Calculated properties

HSE06 ΔSCF on r2SCAN+rVV10 geometries gives a surface Ge atom (bonded to 3 Ge, and to C of the adsorbate; 0.5 Å below the adsorbate-free surface's top heavy atom; one of 2 alike) beside intact adsorbed C2H4 on clean Ge(100)-p(2×2) with buckled dimers (areal coverage of 0.78 per square nanometer) (remark: a 3p hole stands in for the 3d one) a core-level Ge 3d5/2 binding energy (from the vacuum level of the adsorbate-free surface, calibrated to one measured line) of 33.50 eV and a core-level Ge 3d5/2 binding-energy shift (relative to the substrate's own line) of -0.32 eV.

PBEsol ΔSCF on r2SCAN+rVV10 geometries gives a surface Ge atom (bonded to Si and 2 Ge, and to Mo of the adsorbate; 0.5 Å below the adsorbate-free surface's top heavy atom) beside reacted Mo(CO)6 (split into C5MoO5 (on Ge and Si) and CO (on Si)) on uncovered (100) face of Si0.5Ge0.5, reconstructed into asymmetric dimers with primitive (2×2) periodicity (areal coverage of 0.82 per square nanometer) (remark: its lab check passed, but had no case like this; one random arrangement of the alloy; a 3p hole stands in for the 3d one; other products may be lower) a core-level Ge 3d5/2 binding energy (from the vacuum level of the adsorbate-free surface, calibrated to one measured line) of 33.97 eV and a core-level Ge 3d5/2 binding-energy shift (relative to the substrate's own line) of 0.05 eV.